| crystal | symmetry | system | functional | computed smallest direct gap [eV] |
|---|---|---|---|---|
| Ga3AgAs2Te2 | P-4m2, tetragonal | in the unit cell of AgAl3As2Te2 | B3PW91 | 0.942 |